Sr2HfO4 [P42/ncm], v_{Hf}^{0}, Hf-rich conditions by r2SCAN => formation energy 16.2 eV
NbIrGe [Pnma], v_{Nb}^{0}, Nb-rich conditions by r2SCAN => formation energy 2.4 eV
ScIn3S6 [I41/amd], v_{In}^{0}, In-rich conditions by r2SCAN+rVV10 => formation energy 4.2 eV
ordered GeTe0.5Se0.5 [Pm], v_{Te}^{0}, Te-rich conditions by r2SCAN+rVV10 => formation energy 2.1 eV
BaBi2O6 [P-31m], v_{Bi}^{0}, Bi-rich conditions by r2SCANh => formation energy 6.6 eV
Ho4Tl5 [P63/mcm], v_{Tl}^{0}, Tl-rich conditions by r2SCAN => formation energy 0.7 eV
Ba3FeN3 [P63/m], v_{N}^{0}, N-rich conditions by r2SCAN => formation energy 2.5 eV
RhSnS [Pbca], v_{Rh}^{0}, Rh-rich conditions by r2SCAN => formation energy 2.9 eV